Calculations on the (311) surface of Hf2SiN4 in Fd-3m with PBEsol yield a specific surface energy of 1.52 J/m^2.
Calculations on a (211)-oriented cubic Ni3Th3Sb4 surface in I-43d (spin-paired calculation) with r2SCAN (remark: may be polar) yield a specific surface energy of 1.33 J/m^2.
With r2SCAN, we obtain for a (11-28)-oriented hexagonal Ba3SbBO3 surface in P63/mmc a specific surface energy of 0.66 J/m^2.
With r2SCAN, we obtain for the (221) surface of Ba8BiZn4W3O24 in Pm-3m a specific surface energy of 1.04 J/m^2.
With r2SCAN, we obtain for a (111)-oriented orthorhombic Pd2YSi surface in Pnma a specific surface energy of 1.50 J/m^2.
Calculations on a (103)-oriented tetragonal CdMgTe2 surface in I-42d with r2SCAN+rVV10 yield a specific surface energy of 0.54 J/m^2.
Calculations on the (120) surface of KSr4GaAs2Te3 in P42/m with r2SCAN+rVV10 yield a specific surface energy of 0.49 J/m^2.
With r2SCAN+rVV10, we obtain for the (110) surface of Sr2In2S3 in I213 a specific surface energy of 0.59 J/m^2.
With r2SCAN, we obtain for a (010)-oriented triclinic Rh7Ta4Hf2Sb6As surface in P1 (remark: may be polar) a specific surface energy of 1.68 J/m^2.
With r2SCAN, we obtain for a (01-13)-oriented trigonal Cd3Te2S surface in P3m1 a specific surface energy of 0.31 J/m^2.
Calculations on a (101)-oriented monoclinic Sc5O2N3 surface in C2/m with r2SCAN yield a specific surface energy of 1.82 J/m^2.
With r2SCAN, we obtain for a (110)-oriented orthorhombic Cu2Y2O5 surface in Pna21 a specific surface energy of 1.12 J/m^2.
Calculations on a (02-21)-oriented rhombohedral NbAlCa2O6 surface in R-3 with r2SCAN yield a specific surface energy of 1.43 J/m^2.
With r2SCAN, we obtain for a (110)-oriented orthorhombic KC2PO4N4H6 surface in Fdd2 a specific surface energy of 0.24 J/m^2.
Calculations on a (210)-oriented orthorhombic Zn3HgS4 surface in Pmn21 with r2SCAN yield a specific surface energy of 0.41 J/m^2.
With r2SCAN, we obtain for the (41-50) facet of rhombohedral NiTe (nickel(II) telluride) in R3m (spin-paired calculation) a specific surface energy of 0.52 J/m^2.
With PBEsol, we obtain for a (10-11)-oriented trigonal LaCa5Ge3 surface in P3m1 a specific surface energy of 0.58 J/m^2.
Calculations on a (101)-oriented monoclinic Al3GaTe6 surface in Pm with r2SCAN+rVV10 yield a specific surface energy of 0.32 J/m^2.
Calculations on the (121) surface of KHgF3 in Pnma with r2SCAN yield a specific surface energy of 0.31 J/m^2.
With r2SCAN+rVV10, we obtain for the (211) surface of Na2Ni3Ge5 in Ibam (no spin) a specific surface energy of 0.99 J/m^2.
Calculations on a (10-11)-oriented rhombohedral DyCsTe2 surface in R-3m with r2SCAN yield a specific surface energy of 0.35 J/m^2.
With r2SCAN, we obtain for the (10-1) surface of Na2(NO2)(NO3) in C2 a specific surface energy of 0.21 J/m^2.
With r2SCAN, we obtain for the (311) surface of InHf4S8 in F-43m a specific surface energy of 0.49 J/m^2.
With r2SCAN, we obtain for a (100)-oriented monoclinic Ga6Ba16O surface in C2 a specific surface energy of 0.34 J/m^2.
Calculations on a (010)-oriented orthorhombic Pd2Ir2Zr surface in Cmmm with r2SCAN yield a specific surface energy of 1.44 J/m^2.
With r2SCAN+rVV10, we obtain for a (2-1-16)-oriented rhombohedral Ag2SiTeO6 surface in R3 a specific surface energy of 0.94 J/m^2.
With PBEsol, we obtain for a (0001)-oriented trigonal Zr2Ta3C4Bi2 surface in P-3m1 a specific surface energy of 0.10 J/m^2.
With r2SCAN, we obtain for a (11-20)-oriented trigonal Ti3AgSe6 surface in P-31m a specific surface energy of 0.40 J/m^2.
With r2SCAN, we obtain for a (105)-oriented tetragonal Re5Nb3Ta2 surface in P4/mmm a specific surface energy of 3.27 J/m^2.
With r2SCAN, we obtain for a (105)-oriented tetragonal Be4GeS6 surface in I-42d (remark: may be polar) a specific surface energy of 0.71 J/m^2.
With r2SCAN, we obtain for the (100) facet of orthorhombic SiC (silicon carbide) in Pnnm a specific surface energy of 2.34 J/m^2. In the lab, SiC (phase not stated) shows a mean surface energy of 2.8 J/m² (ceramic).
Calculations on the (010) facet of monoclinic BeS (beryllium sulfide) in Cc with r2SCAN yield a specific surface energy of 0.47 J/m^2.